Compound  Space group  System  Theory  Result
CaIr3Sn4  P4/mmm  no spin  r²SCAN  heat of formation -0.35 eV/atom
NbTeIBr2  P2/c  -  r²SCAN+rVV10  magnetic moment 0.00 μB per atom